| Crystal | Space group | System | Method | Result |
|---|---|---|---|---|
| Ba2MgS3 | Immm | - | GGA-PBEsol | Debye temperature (elastic) 264.6 K |
| TiNi2 | Fd-3m | [001] axis strained uniaxially by +1.6% | optB86b-vdW | electronic density of states near the Fermi level (within about 0.2 eV) 1.421 states/eV per atom; E_strained − E_unstrained 1.865 meV atom⁻¹; axial stress under uniaxial loading (tensile positive) 3.015 GPa |